Computed values

HSE06 run on Cu2CdGeTeS3 in #8 finished: theoretical smallest valence-to-conduction band separation at the same k-point = 1.25 eV